{"compound": "IrMgO8SbSnZn", "space_group": "P2, no. 3", "method": "HSE06", "net magnetic moment μ [μB per atom]": 0.00}
{"compound": "SSc6Se5", "space_group": "C2/m, no. 12", "method": "r²SCAN", "net magnetic moment μ [μB per atom]": 0.00}
{"compound": "BCLa2", "space_group": "Cmcm, no. 63", "method": "r²SCAN", "net magnetic moment μ [μB per atom]": 0.00}
{"compound": "Al2O6ScY", "space_group": "Pmn21, no. 31", "method": "r²SCAN", "net magnetic moment μ [μB per atom]": 0.00}
{"compound": "C3SiTa4", "space_group": "P63/mmc, no. 194", "method": "r²SCAN", "net magnetic moment μ [μB per atom]": 0.00}
{"compound": "AlCu9", "space_group": "Pbcm, no. 57", "method": "GGA-PBEsol", "net magnetic moment μ [μB per atom]": 0.00}
{"compound": "B33 NiZr", "method": "r²SCAN", "net magnetic moment μ [μB per atom]": 0.00}
{"compound": "Al2AsBi", "space_group": "I-42d, no. 122", "method": "r2SCAN+rVV10", "net magnetic moment μ [μB per atom]": 0.00}
{"compound": "LiMg2AlF8", "space_group": "P-421m", "method": "r²SCAN", "net magnetic moment μ [μB per atom]": 0.00}
{"compound": "AcH2LaN2Na2O2", "space_group": "P-3m1, no. 164", "method": "r²SCAN", "net magnetic moment μ [μB per atom]": 0.00}
{"compound": "InS6SnTa", "space_group": "P312, no. 149", "method": "r²SCAN", "net magnetic moment μ [μB per atom]": 0.00}
{"compound": "Ag2NiPt2", "space_group": "I4/mmm, no. 139", "method": "r²SCAN", "net magnetic moment μ [μB per atom]": 0.00}
{"compound": "BaF4Mo2O5", "space_group": "P21, no. 4", "method": "r2SCAN+rVV10", "net magnetic moment μ [μB per atom]": 0.00}
{"compound": "CsAgZn12Al2", "space_group": "P-62m", "method": "r2SCAN+rVV10", "net magnetic moment μ [μB per atom]": 0.00}
{"compound": "CoO7Sn3", "space_group": "P-1, no. 2", "method": "r²SCAN", "net magnetic moment μ [μB per atom]": 0.00}
{"compound": "Br5I14IrNa2O14Y14", "space_group": "P-1, no. 2", "method": "r²SCAN", "net magnetic moment μ [μB per atom]": 0.00}
{"compound": "AlAuMg", "space_group": "F-43m, no. 216", "method": "r²SCAN", "net magnetic moment μ [μB per atom]": 0.00}
{"compound": "C3Hf3NZr", "space_group": "R3m, no. 160", "method": "r²SCAN", "net magnetic moment μ [μB per atom]": 0.00}
{"compound": "Mg3N2", "space_group": "C2/m, no. 12", "method": "r²SCAN", "net magnetic moment μ [μB per atom]": 0.00}
{"compound": "Hg2O13Ta2Ti3", "space_group": "C2/c, no. 15", "method": "r2SCAN+U", "net magnetic moment μ [μB per atom]": 0.00}
{"compound": "AsCsS2Y2", "space_group": "P-3m1, no. 164", "method": "r²SCAN", "net magnetic moment μ [μB per atom]": 0.00}
{"compound": "Cu6Pd25S14Tl", "space_group": "Cm, no. 8", "method": "r²SCAN", "net magnetic moment μ [μB per atom]": 0.00}
{"compound": "As5Nb6Si7", "space_group": "P4mm, no. 99", "method": "r²SCAN", "net magnetic moment μ [μB per atom]": 0.00}
{"compound": "GeS", "space_group": "R-3, no. 148", "method": "r2SCAN+rVV10", "net magnetic moment μ [μB per atom]": 0.00}